Zn_Se in Zn₇MgSe₈ in No. 216 (site 16e at 0.63 0.63 0.63, in the growth that favours it most) was studied in r2SCAN with HSE06 band edges, where its formation energy with Fermi level at valence band top (charge +2) equals -0.07 eV, its formation energy with Fermi level at valence band top (charge +1) equals 1.26 eV, its formation energy with Fermi level at valence band top (charge 0) equals 2.85 eV, its formation energy with Fermi level at valence band top (charge -1) equals 5.05 eV and its formation energy with Fermi level at valence band top (charge -2) equals 7.93 eV. Ba on Sr's site in BaSr2As2 in P-3m1 (in the growth that favours it most) was studied in r2SCAN+rVV10 with HSE06 band edges, where its formation energy with Fermi level at valence band top (charge +1) equals 0.17 eV, its formation energy with Fermi level at valence band top (charge 0) equals 0.28 eV and its formation energy with Fermi level at valence band top (charge -1) equals 2.47 eV.